Computed values

compound  space group  system  method  remark  result  expt.
RuIr2VO8  Cmm2, orthorhombic  -  PBE  -  volume per atom 11 Å³ per atom  -
SbGa3N2P2  Pm, monoclinic  under 20 GPa pressure  PBEsol  -  N(E) within ~0.2 eV of EF 0.272 states/eV per atom  -
Mg3ZnS4  C2/m, monoclinic  +2.4% equibiaxial strain in (010), other strain components zero  r²SCAN  -  average nearest-neighbor distance 2.593 Å; distance from zinc to the closest atom in its first coordination shell 2.573 Å; longest Zn–neighbour distance in the first coordination sphere 2.645 Å  -
Hf4ZrNbN6  P3m1, trigonal  (0001)-plane biaxial strain: -1.5%  PBE  doubtful  elastic strain energy 7.647 meV per atom  -
Au3Cl2Br  I4/mmm, tetragonal  -  PBE  without LO-TO splitting  ω_max(Γ) 160 cm⁻¹  -
Cd2SeTe  P-4m2, tetragonal  -  bond-order (force field)  -  energy difference ΔE with respect to the Cm phase -2.90 meV per atom  -
Zr2PtNiSn2  R3m, rhombohedral  uniaxial strain ∥ [1-100]: +3%, transverse dimensions constant  PET-MAD-S 1.6 (machine-learned potential)  -  elastic strain energy 11.02 meV per atom; uniaxial stress (tension positive) 5.550 GPa  -
beta-H2CdO2  -  uniaxial strain ∥ [0001]: -1.5%, transverse dimensions constant  PBE+D3(BJ)  -  frequency of the lowest Γ-point optical mode (negative values denote imaginary frequencies) 238.0 cm⁻¹; direction-averaged optical dielectric constant 3.567; static refractive index n(0) averaged over directions 1.889; Δn (ne − no) -0.210  unstrained H2CdO2 (P-3m1): refractive index = 1.802 (at 589 nm, middle principal value)
beta-trisilicon tetranitride  -  -  PBEsol  -  frequency of the lowest Γ-point optical mode (negative values denote imaginary frequencies) 173.9 cm⁻¹  -
In4P2AsSb  R3m, rhombohedral  (0001)-plane biaxial strain: +1.6%  PBE+D3  -  elastic strain energy 4.827 meV per atom; avg. in-plane stress (+ = tension) 1.606 GPa  -
LiBaAs  P-6m2, hexagonal  (0001)-plane biaxial strain: -2.4%  RPBE  -  frequency of the lowest Γ-point optical mode (negative values denote imaginary frequencies) 83.99 cm⁻¹  -
K3TaNb2O9  Amm2, orthorhombic  (100)-plane biaxial strain: +4.5%  r²SCAN  -  electron effective mass 0.68 m₀  -
Ag3CuAu8  C222, orthorhombic  -  r²SCAN  doubtful  length of lattice vector b 9.736 Å  -
KGaF4 (potassium tetrafluorogallate)  I-4m2, tetragonal  -  SCAN  -  electron effective mass 0.66 m₀  -
BaSrZrTiO6  P42/m  -  SevenNet-0+D3(BJ) (machine-learned potential)  -  largest normal-mode wavenumber at the simulation cell's Brillouin-zone center 803.6 cm⁻¹; energy relative to the I-4 ordering -0.666 meV per atom  -
Ti3VSi8  Amm2, orthorhombic  -  r²SCAN  -  volume per atom 14 Å³ per atom  -